Computed values

With LAK with a full core hole on r²SCAN geometries, we obtain for an O atom (neighbours Ga at 1.77 Å (which has 3 O), Ga at 1.83 Å (4 O), Zn at 2.08 Å (5 O); 3.12 Å from the defect) at an O vacancy (charge +2; the missing O was bonded to 1 In, 1 Ga and 1 Zn; nearest metals In at 2.1 Å, Ga at 2.4 Å, Zn at 2.7 Å, Ga at 3.6 Å and Ga at 3.7 Å) in amorphous InGaZnO4 (cooled at 3 K/ps) (1 eV broadening, energy scale calibrated to ZnO's measured peak) (remark: such values missed their lab check; a learned potential made the glass; includes a lasting rearrangement of the glass) an O K-edge onset energy (σ = 0.25 Mb) of 531.00 eV, a centroid energy of the O K-edge absorption spectrum between 528 and 548 eV of 538.71 eV, an O K-edge XAS peak position (1st of 5 peaks) of 531.4 eV, an energy position of oxygen K-edge XANES peak 2 of 5 of 536.0 eV, an O K-edge XANES peak position (peak 3 of 5) of 537.9 eV and an E_peak (O K-edge XAS, peak 4 of 5) of 543.7 eV. With r²SCAN with a full core hole, we obtain for an O atom (neighbours Ga at 1.86 Å (which has 4 O), Ga at 2.03 Å (5 O), Ga at 2.13 Å (5 O), Ga at 2.17 Å (5 O)) in amorphous In-Ga oxide (In:Ga = 1:5) (defect-free, quenched sample 1, 1 eV broadening, energy scale calibrated to ZnO's measured peak) (remark: such values missed their lab check; a learned potential made the glass) an O K-edge onset energy (σ = 0.25 Mb) of 532.81 eV, a centroid energy of the O K-edge absorption spectrum between 528 and 548 eV of 538.72 eV, an O K-edge XAS peak position (1st of 4 peaks) of 534.5 eV, an energy position of oxygen K-edge XANES peak 2 of 4 of 538.3 eV, an O K-edge XANES peak position (peak 3 of 4) of 540.8 eV and an E_peak (O K-edge XAS, peak 4 of 4) of 546.0 eV. Calculations on an O atom (neighbours In at 2.08 Å (which has 5 O), In at 2.12 Å (5 O), In at 2.24 Å (6 O), In at 2.27 Å (6 O); 3.43 Å from the defect) at an O vacancy (charge +2; the missing O was bonded to 4 In; nearest metals In at 2.3 Å, In at 2.5 Å, In at 2.6 Å, In at 2.7 Å and Zn at 3.2 Å) in amorphous indium zinc oxide with an atomic In:Zn ratio of 5:1 (broadened by 1 eV, energy scale aligned to the experimental peak of ZnO) with r²SCAN with half a core hole (remark: such values missed their lab check; a learned potential made the glass) yield an O K-edge onset energy (σ = 0.25 Mb) of 531.12 eV, a centroid energy of the O K-edge absorption spectrum between 528 and 548 eV of 538.44 eV, an O K-edge XAS peak position (1st of 3 peaks) of 533.2 eV, an energy position of oxygen K-edge XANES peak 2 of 3 of 538.6 eV and an O K-edge XANES peak position (peak 3 of 3) of 540.9 eV. Calculations on an O atom (neighbours Ga at 1.82 Å (which has 4 O), In at 2.06 Å (5 O), Zn at 2.11 Å (5 O)) in amorphous In-Ga-Zn oxide (In:Ga:Zn = 4:2:3) (defect-free, quenched sample 6, 1 eV broadening, energy scale calibrated to ZnO's measured peak) with LAK with a full core hole on r²SCAN geometries (remark: such values missed their lab check; a learned potential made the glass) yield an O K-edge onset energy (σ = 0.25 Mb) of 531.28 eV, a centroid energy of the O K-edge absorption spectrum between 528 and 548 eV of 538.56 eV, an O K-edge XAS peak position (1st of 4 peaks) of 533.5 eV, an energy position of oxygen K-edge XANES peak 2 of 4 of 535.4 eV, an O K-edge XANES peak position (peak 3 of 4) of 537.8 eV and an E_peak (O K-edge XAS, peak 4 of 4) of 545.7 eV. Calculations on an O atom (neighbours Zn at 1.98 Å (which has 4 O), In at 2.11 Å (5 O), In at 2.16 Å (5 O), In at 2.22 Å (5 O)) in amorphous indium zinc oxide with an atomic In:Zn ratio of 2:1 (melt-quench model no. 4, without defects, 1 eV smearing, energy calibration from the experimental ZnO peak position) with r²SCAN with half a core hole (remark: such values missed their lab check; a learned potential made the glass) yield an O K-edge onset energy (σ = 0.25 Mb) of 531.89 eV, a centroid energy of the O K-edge absorption spectrum between 528 and 548 eV of 538.42 eV, an O K-edge XAS peak position (1st of 2 peaks) of 533.5 eV and an energy position of oxygen K-edge XANES peak 2 of 2 of 538.3 eV. With LAK with a full core hole on r²SCAN geometries, we obtain for an O atom (neighbours Ga at 1.85 Å (which has 5 O), Ga at 1.87 Å (5 O), Ga at 1.99 Å (5 O)) in amorphous InGaZnO_x (In/Ga/Zn molar ratio 1/4/1) (melt-quench model no. 5, without defects, 1 eV smearing, energy calibration from the experimental ZnO peak position) (remark: such values missed their lab check; a learned potential made the glass) an O K-edge onset energy (σ = 0.25 Mb) of 532.72 eV, a centroid energy of the O K-edge absorption spectrum between 528 and 548 eV of 538.82 eV, an O K-edge XAS peak position (1st of 3 peaks) of 534.9 eV, an energy position of oxygen K-edge XANES peak 2 of 3 of 538.1 eV and an O K-edge XANES peak position (peak 3 of 3) of 540.3 eV. Calculations on an O atom (of a hydroxyl; neighbours In at 2.17 Å (which has 5 O), In at 2.26 Å (6 O), Zn at 2.26 Å (5 O); H at 0.971 Å; 0.97 Å from the defect) at interstitial H (charge +1; as a hydroxyl; nearest metals In at 2.6 Å, Zn at 2.7 Å, In at 2.8 Å, Zn at 2.9 Å and In at 3.0 Å) in amorphous In-Ga-Zn oxide (In:Ga:Zn = 1:2:1) (1 eV broadening, energy scale calibrated to ZnO's measured peak) with r²SCAN with a full core hole (remark: such values missed their lab check; a learned potential made the glass) yield an O K-edge onset energy (σ = 0.25 Mb) of 533.24 eV, a centroid energy of the O K-edge absorption spectrum between 528 and 548 eV of 539.03 eV, an O K-edge XAS peak position (1st of 3 peaks) of 535.1 eV, an energy position of oxygen K-edge XANES peak 2 of 3 of 541.5 eV and an O K-edge XANES peak position (peak 3 of 3) of 547.0 eV. With LAK with a full core hole on r²SCAN geometries, we obtain for an O atom (of a hydroxyl; neighbours Ga at 1.89 Å (which has 4 O), Ga at 1.89 Å (4 O); H at 1.048 Å; 1.05 Å from the defect) at interstitial H (charge +1; as a hydroxyl; nearest metals Ga at 2.2 Å, Ga at 2.3 Å, Ga at 2.6 Å, Ga at 2.8 Å and Ga at 3.4 Å) in amorphous Ga-Zn oxide (Ga:Zn = 2:1) (1 eV broadening, energy scale calibrated to ZnO's measured peak) (remark: such values missed their lab check; a learned potential made the glass) an O K-edge onset energy (σ = 0.25 Mb) of 533.84 eV, a centroid energy of the O K-edge absorption spectrum between 528 and 548 eV of 539.74 eV, an O K-edge XAS peak position (1st of 2 peaks) of 538.4 eV and an energy position of oxygen K-edge XANES peak 2 of 2 of 540.0 eV.